Calculated properties

Task: estimate the r²SCAN+rVV10 result for CsCl-type thorium monoantimonide.
Answer: g(EF) 0.52 per eV per atom

Q: What does r2SCAN meta-GGA give for Sr2Zn5Sn [#63]?
A: The g(EF) is 0.61 per eV per atom.

Task: estimate the r2SCAN meta-GGA result for Sr2Cu4Zn3Ga [#115].
Answer: g(EF) 0.43 per eV per atom

Task: estimate the r2SCAN meta-GGA result for Sc8NiSn2 [#12].
Answer: g(EF) 0.87 per eV per atom

Task: estimate the r2SCAN meta-GGA result for BaZn4 [I4/mmm].
Answer: g(EF) 0.59 per eV per atom

Q: What does r2SCAN meta-GGA give for RbMo6Se7 [#148]?
A: The g(EF) is 0.35 per eV per atom.

Q: What does r2SCAN meta-GGA give for Ce3AlCrS7 [#173]?
A: The g(EF) is 0.10 per eV per atom.

Task: estimate the r2SCAN meta-GGA result for Y3RuAl3 [#12].
Answer: g(EF) 0.63 per eV per atom

Q: What does r2SCAN meta-GGA give for Pd3Se2 [#63]?
A: The g(EF) is 0.54 per eV per atom.

Task: estimate the r2SCAN meta-GGA result for SrCo12B6 [#166].
Answer: g(EF) 0.47 per eV per atom

Task: estimate the r2SCAN meta-GGA result for Zn5Ga8Al [I-4].
Answer: g(EF) 0.28 per eV per atom

Q: What does r2SCAN meta-GGA give for YbRh3B2 [#191]?
A: The g(EF) is 0.65 per eV per atom.

Task: estimate the r2SCAN meta-GGA result for CaAg5Sn2 [#71].
Answer: g(EF) 0.37 per eV per atom

Q: What does r2SCAN meta-GGA give for Sc11Ni4Al9 [#65]?
A: The g(EF) is 0.47 per eV per atom.

Task: estimate the r2SCAN meta-GGA result for SrPd5Sn2 [#71].
Answer: g(EF) 0.48 per eV per atom

Q: What does r²SCAN+rVV10 give for Ta2IrTe6 [#12]?
A: The g(EF) is 0.44 per eV per atom.